DFT results

compound	symmetry	system	method	remark	result
TaMo3Ir2Co2 intermetallic	Fmm2	-	HSE12s	doubtful: the k-mesh, or the interpolation on it, may be too coarse	density of electronic states g(E) within roughly 0.2 eV on either side of the Fermi level 0.544 states/eV per atom
SrMg2Pd intermetallic	Cmcm	on the lattice of SrMg2Cu	BEEF-vdW	doubtful: the k-mesh, or the interpolation on it, may be too coarse	density of electronic states g(E) within roughly 0.2 eV on either side of the Fermi level 0.639 states/eV per atom
Ag3AlS4	I-42m	-	DFT-PBEsol	-	density of electronic states g(E) within roughly 0.2 eV on either side of the Fermi level 0.709 states/eV per atom
InPS2	R-3m	-	OFR2	-	density of electronic states g(E) within roughly 0.2 eV on either side of the Fermi level 0.238 states/eV per atom; average v_F 6.499 10⁵ m/s
TiTa2W5 intermetallic	Pm	-	DFT (r2SCAN)	-	density of electronic states g(E) within roughly 0.2 eV on either side of the Fermi level 0.805 states/eV per atom
WRu4 intermetallic	I4/m	-	DFT-PBEsol	-	density of electronic states g(E) within roughly 0.2 eV on either side of the Fermi level 1.008 states/eV per atom; Voigt–Reuss–Hill shear modulus 172.3 GPa; Young's modulus (Voigt–Reuss–Hill average) 441.4 GPa; elastic modulus C11 529.6 GPa; elastic modulus C12 218.3 GPa; elastic modulus C13 260.4 GPa
Cu4Rh intermetallic	I4/m	-	vdW-DF-cx	-	density of electronic states g(E) within roughly 0.2 eV on either side of the Fermi level 0.485 states/eV per atom
CuInSn2O6	R3	-4.5% uniaxial strain along [0001]	DFT (r2SCAN)	-	density of electronic states g(E) within roughly 0.2 eV on either side of the Fermi level 0.763 states/eV per atom; energy difference ΔE with respect to the unstrained lattice 10.14 meV/atom; σ_uniaxial (tensile > 0) -5.399 GPa
Zn2Al3 intermetallic	P-3m1	on the lattice of Au2Al3	DFT (r2SCAN)	doubtful	density of electronic states g(E) within roughly 0.2 eV on either side of the Fermi level 0.435 states/eV per atom
ZrTaSTe3	P3m1	+1.5% biaxial strain in the (0001) plane	DFT (LDA)	-	density of electronic states g(E) within roughly 0.2 eV on either side of the Fermi level 0.686 states/eV per atom
lanthanum zinc germanide (LaZnGe)	P63/mmc	-	hybrid DFT (HSE06)	-	density of electronic states g(E) within roughly 0.2 eV on either side of the Fermi level 0.521 states/eV per atom; Voigt–Reuss–Hill shear modulus 58.43 GPa; Young's modulus (Voigt–Reuss–Hill average) 139.3 GPa; elastic modulus C11 170.7 GPa; elastic modulus C12 41.39 GPa; elastic modulus C13 37.28 GPa
D022 VAl3	-	-	WC	-	density of electronic states g(E) within roughly 0.2 eV on either side of the Fermi level 0.249 states/eV per atom; average v_F 2.001 10⁵ m/s
PtTa2Te5Se	Cm	-	OFR2	-	density of electronic states g(E) within roughly 0.2 eV on either side of the Fermi level 0.225 states/eV per atom
GeSeTe	-	2D sheet, on the lattice of PtSeTe	rev-vdW-DF2	doubtful: a control may not isolate what it is meant to, or may not be quite as described	density of electronic states g(E) within roughly 0.2 eV on either side of the Fermi level 0.851 states/eV per atom
RuSiO4	Cmmm	-	DFT (r2SCAN)	-	density of electronic states g(E) within roughly 0.2 eV on either side of the Fermi level 0.365 states/eV per atom
Lu3SnC	Pm-3m	-	LAK	-	density of electronic states g(E) within roughly 0.2 eV on either side of the Fermi level 0.385 states/eV per atom